At the r2SCAN level, the O_i-H_i associate in diamond cubic Si (charge +1) (remark: such values missed their lab check; one k-point can split like atoms by about 0.3 eV; the frozen core may make Si's shifts 10 to 20% too large) shows a Si 2p binding energy shift relative to defect-free bulk in the initial-state approximation (single atom 1.1 Å from the defect centre) of 1.32 eV, a Si 2p binding energy shift relative to defect-free bulk in the initial-state approximation (single atom 2.1 Å from the defect centre) of 1.11 eV, a Si 2p BE(defective) − BE(pristine), initial state only, 2-atom mean for the lower-valued of 2 kinds of site at 2.9 Å from the defect centre of 0.26 eV, an initial-state chemical shift of the silicon 2p binding energy, referenced to the perfect lattice, for the atom with the higher value of 2 distinct kinds lying 2.9 Å from the centre of the defect of 0.70 eV, an initial-state contribution to the Si 2p XPS binding-energy shift from the pristine crystal, averaged over 2 atoms 3.3 Å from the defect centre of 0.46 eV and a Si 2p binding energy shift relative to defect-free bulk in the initial-state approximation (single atom 3.7 Å from the defect centre) of 0.30 eV.